non-crystalline HfO2 with 6.7 surface OH groups per square nanometer, reaction [C6H6N]* + GaMe3 → Me* + [C6H6N]GaMe2 (GaMe3 = trimethylgallium) at a full inhibitor layer of aniline (bound by aniline + OH* → C6H6N* + H2O; 4.2 per nm²), less one molecule per cell,, 1.19 nm² supercell by optB88-vdW//r2SCAN+rVV10 (remark: not checked against measurements; from a constrained structure, not a true saddle; one patch of a glass that a learned potential made; the products lie above the transition state) → transition-state energy referenced to the reactants at infinite separation 0.38 eV